Calculated properties

Q: What does DFT-PBEsol give for TiAu3 in Pmmn?
A: The calculated band gap is 0.00 eV.

Q: What does DD-r²SCANH give for cubic Rb₂LiGaF₆ in Fm3̄m, #225?
A: The calculated band gap is 12.30 eV.

Q: What does HSE06+D3 give for LuCl3 in P63/m (remark: doubtful: it relaxed to a cell whose proportions differ from the given one's by over 8%)?
A: The calculated smallest direct gap is 5.475 eV.

Task: estimate the DFT-r2SCAN result for Cu7Cd in Fm-3m.
Answer: volume 12.6 Å³ per atom

Task: estimate the DFT (LDA) result for trigonal hafnium disulphide in P3̄m1, #164 (on the lattice of HfSe2).
Answer: electron effective mass 0.72 electron masses

Task: estimate the DFT-PBEsol result for hexagonal Mo₄CuGeC₂ in P6̄m2, #187 (on the lattice of Mo4AuGeC2).
Answer: bulk modulus 174 GPa

Task: estimate the DFT-HSE06 result for monoclinic CoCu₆Al₇ in P2/m, #10.
Answer: volume 12.9 Å³ per atom

Q: What does GFN1-xTB (tight binding) give for SnSi4C5 in R3m (remark: without LO-TO splitting)?
A: The highest zone-center phonon is 862 cm⁻¹.